Simulation summary

When the transition state for diffusion of N into the Al-terminated γ-TiAl(110) surface (indices of the four-atom cell, the most weakly bound atom of an adsorbed layer of 4.4 N atoms/nm² (3 per cell), with the others left on the surface, between its most stable site up to 2.15 Å deep and that 2.15 to 5 Å deep) is calculated with rev-vdW-DF2, the h_N above the clean-surface top atomic plane is -1.97 angstrom, the d_min(N–Al) is 1.87 angstrom, the d_min(N–Ti) is 1.98 angstrom, the nearest-neighbor N–N distance between this atom and the rest of the layer is 2.81 angstrom and the partial charge on N from Bader analysis is -2.17 e. We ran rev-vdW-DF2 on atomic nitrogen incorporated interstitially just below the (111)-oriented Cu surface (least strongly bound atom of the N adlayer (5.9 nm⁻², 3 per cell), lowest-energy site at a depth of 2.15 to 4.3 Å, other adatoms remaining on the surface) (remark: this atom moved to a lower site on the surface, so it may no longer be the most weakly bound; a whole plane shifted sideways, so it may depend on the slab's size) and found that its h_N above the clean-surface top atomic plane is -2.87 angstrom, its d_min(N–Cu) is 1.93 angstrom, its nearest-neighbor N–N distance between this atom and the rest of the layer is 3.78 angstrom and its partial charge on N from Bader analysis is -1.10 e. We ran rev-vdW-DF2 on N(ads) on the (Al,Ru)-terminated (110) face of RuAl (1.3 N/nm², most stable site) and found that its h_N above the clean-surface top atomic plane is 1.07 angstrom, its d_min(N–Ru) is 1.86 angstrom, its d_min(N–Al) is 2.02 angstrom and its partial charge on N from Bader analysis is -1.08 e.